First-principles data

| crystal | symmetry | method | mean force constant of I (r2SCAN) [N/m] |
|---|---|---|---|
| Cl1 H1 I2 K2 O6 | Pca2_1, #29 | r2SCAN, harmonic | 610 |